DFT-PBEsol predicts that NbMoCN (P-6m2, #187) has an elastic constant C33 of 777.5 GPa, an elastic constant C44 of 265.3 GPa, a Poisson's ratio (Hill average) of 0.233, a longitudinal speed of sound in a polycrystal of 8.649 km/s, a transverse speed of sound in a polycrystal of 5.105 km/s and an elastic Debye temperature of 768.7 K.
DFT-PBEsol predicts that Ba8NiPt3 (R-3m, #166) has an elastic constant C33 of 15.49 GPa, an elastic constant C44 of 4.70 GPa, a highest zone-centre vibration of the computed cell of 109.5 cm⁻¹, an energy of mixing from Ba2Pt and Ba2Ni in the R-3m structure of 2.679 meV/atom, a Poisson's ratio (Hill average) of 0.295 and a longitudinal speed of sound in a polycrystal of 2.054 km/s.